According to rSCAN, Ag3Pb in No. 225 (remark: doubtful: the cell and its end members may not have kept one structure) has an energy of mixing from Pb and Ag in the Im-3m structure of 58.50 meV/atom.
At the SevenNet-l3i5 (machine-learned potential) level, AgPb3 in Fm-3m (remark: doubtful: the cell and its end members may not have kept one structure) shows an energy of mixing from Pb and Ag in the Im-3m structure of 54.52 meV/atom.